compound, space group, method, shear modulus [GPa], Young's modulus [GPa], Poisson ratio, density [g/cm³], hydrostatic bulk modulus [GPa], universal anisotropy index
Y3Mg3Pt2Au, P-62m, r2SCAN, 22.5, 62.0, 0.38, 7.91, 86.5, 0.54